DFT results

Calculations on the reaction MoOCl4 → MoOCl3* + Cl* at a full inhibitor layer of 3-hexyne (bound by hexyne → C6H9* + ½ H2; 3.4 per nm²) on bare W(110) (1.48 nm² cell, gas at 10 Pa) with transition-state theory on rev-vdW-DF2//r2SCAN+rVV10 (remark: not checked against measurements; a product has no bond to the surface, and might desorb; each molecule is taken to wait as the bound ion; its electronic state is in doubt; with estimated vibrations) yield a lg(k_rev/s⁻¹), T = 400 °C of 4.6. Calculations on the IDB* inversion domain boundary on (10-10) in hexagonal BeO (space group #186) (2% biaxial tensile strain in the plane) with LDA on r2SCAN geometries (remark: not checked against measurements) yield a fault energy per unit area of 173 mJ/m². With a collision-limit estimate on PBE0-D3(BJ), we obtain for the gas-phase reaction TaO(NH2)3 → TaO(NH2)2 + NH2 (remark: not checked against measurements; a structure keeps a stray imaginary mode) an upper bound on log10(k∞/s⁻¹) at 200 °C of -27.9, an upper bound on log10(k∞/s⁻¹) at 300 °C of -19.9 and an upper bound on log10(k∞/s⁻¹) at 400 °C of -14.3. Calculations on Ruddlesden-Popper Sr2TiO4 ((001) film clamped to the lattice of SrRuO3, space group I4/mmm) with r2SCAN+rVV10 (remark: not checked against measurements) yield an O-projected weight of the valence band edge of 0.98 and a Ti weight at the conduction band minimum (CBM) of 0.95. Calculations on the reaction Hf(OtBu)4 → C16H35HfO4* + H* (by C-H scission; Hf(OtBu)4 = tetrakis(tert-butoxo)hafnium) at a full inhibitor layer of bis(dimethylamino)dimethylsilane (bound by SiMe2(NMe2)2 → SiC6H17N2* + ½ H2; 1.9 per nm²) on clean Ru(0001) surface (surface cell area 1.57 nm², p = 10 Pa) with transition-state theory on optB88-vdW//r2SCAN+rVV10 (remark: not checked against measurements; the inhibitors move aside, over an unknown barrier; with estimated vibrations) yield an activation energy for reaction out of the adsorbed state from the Arrhenius equation at 250 °C of 1.90 eV, a log10 of the rate constant from the adsorbed state in s⁻¹ at 250 °C of -6.9, a lg(k_rev/s⁻¹), T = 250 °C of 1.9 and a log10 of the reactive uptake coefficient at 250 °C of -17.3. Calculations on an O atom (bonded to 2 In and 1 Ga at 1.89 to 2.15 Å) in amorphous InGaZnO4 of low density (4.75 g/cm³) (defect-free, quenched sample 6) with r2SCAN with semicore states (remark: such values missed their lab check; a learned potential made the glass) yield a ¹⁷O NMR quadrupolar coupling parameter C_Q of 5.33 MHz. Calculations on an As dopant on a N site in wurtzite AlN (q = +2, S = 2/2, without phonon–carrier scattering, n_def = 1×10²⁰ cm⁻³) with r2SCAN + T-matrix and Boltzmann transport (remark: this method missed its lab check on dopants that give free carriers; the defect's scattering is probably a little low; leaves out scattering by the defect's spin or reorientation; rough, as its electronic state depends on the k-points) yield a mode-averaged phonon-defect scattering rate at ν = 2 THz of 14 ns⁻¹, a mode-averaged phonon-defect scattering rate at ν = 3 THz of 330 ns⁻¹, a mode-averaged phonon-defect scattering rate at ν = 4 THz of 500 ns⁻¹, a mode-averaged phonon-defect scattering rate at ν = 6 THz of 150 ns⁻¹, a mode-averaged phonon-defect scattering rate at ν = 8 THz of 170 ns⁻¹ and a mode-averaged phonon-defect scattering rate at ν = 12 THz of 190 ns⁻¹. With PBE0-D3(BJ)/SMD//B3LYP-D4, we obtain for the aqueous cleavage of the Si-C bond of Si(OH)3-CH2SiH3 (a cluster model of SiC or SiCO) by HF with H3O⁺ (3 further explicit waters, etchant at 1 mol/L, its parts already together, dissociative path) (remark: this method missed its lab check) a ΔG(separated reactants → reactant complex) at 25 °C of 18.8 kJ mol⁻¹, a TS1 Gibbs energy minus the sum of the isolated reactant Gibbs energies (H transfer, T = 25 °C) of 145.1 kJ mol⁻¹, a Gibbs energy at 25 °C of intermediate 1 (bond not yet cleaved) with respect to the infinitely separated reactants of 132.2 kJ mol⁻¹, a free-energy change at 25 °C from the separated reactants to the second intermediate (in which the bond is broken and the site left vacant) of 110.1 kJ mol⁻¹ and a Gibbs free energy change from the separated reactants to the product complex at 25 °C of -75.5 kJ mol⁻¹.